First-principles data

| Formula | Space group | Functional | Smallest first-neighbour distance of lanthanum [Å] | Maximum first-shell bond length around lanthanum [Å] |
|---|---|---|---|---|
| Ba3LaO4 | C2/m | DFT-r2SCAN | 2.502 | 2.526 |
| K2LaYO4 | P2/m | DFT-r2SCAN | 2.427 | 2.446 |
| LaAuS2 | P2_1/m | DFT-PBEsol | 2.861 | 2.883 |